DFT results

amorphous phase of In-Ga-Zn-O with 10:1:1 cation stoichiometry, O atom (neighbours Zn at 2.05 Å (which has 4 O), In at 2.07 Å (5 O), In at 2.22 Å (6 O), In at 2.40 Å (6 O)), defect-free quenched configuration #6, spectral broadening 1 eV, measured ZnO peak used as the energy calibration standard | r2SCAN with a full core hole (remark: such values missed their lab check; a learned potential made the glass) | O K-edge absorption threshold (taken at a cross-section of 0.25 Mb): 531.46 eV | intensity-weighted mean energy of the O K-edge absorption (528–548 eV): 538.38 eV | location of the 1st of 2 maxima in the O K-edge absorption cross-section: 533.8 eV | hν at the 2nd of 2 O K-edge absorption maxima: 537.8 eV
amorphous indium zinc oxide with an atomic In:Zn ratio of 2:1, O atom (neighbours Zn at 1.91 Å (which has 4 O), Zn at 1.93 Å (4 O), In at 2.10 Å (6 O)), defect-free quenched configuration #5, spectral broadening 1 eV, measured ZnO peak used as the energy calibration standard | r2SCAN with a full core hole (remark: such values missed their lab check; a learned potential made the glass) | O K-edge absorption threshold (taken at a cross-section of 0.25 Mb): 531.35 eV | intensity-weighted mean energy of the O K-edge absorption (528–548 eV): 538.41 eV | location of the 1st of 4 maxima in the O K-edge absorption cross-section: 535.1 eV | hν at the 2nd of 4 O K-edge absorption maxima: 536.7 eV | O K-edge absorption peak energy (3rd of 4 peaks): 540.7 eV | 4th peak energy in O K-XANES (of 4 peaks): 543.7 eV